With LAK, we obtain for SnPbGe2Si2 [P-1] (remark: doubtful: it includes the strain energy of another functional's geometry) an enthalpy of mixing ΔH_mix from the C2/m end members SnGeSi and PbGeSi of 8.709 meV atom⁻¹.
Calculations on Sn₃PbGe₄Si₄ [No. 1] with WC (remark: doubtful: it includes the strain energy of another functional's geometry) yield an enthalpy of mixing ΔH_mix from the C2/m end members SnGeSi and PbGeSi of 4.231 meV atom⁻¹.
With vdW-DF2, we obtain for SnPb₃Ge₄Si₄ [No. 1] (remark: doubtful: it includes the strain energy of another functional's geometry) an enthalpy of mixing ΔH_mix from the C2/m end members SnGeSi and PbGeSi of 5.165 meV atom⁻¹.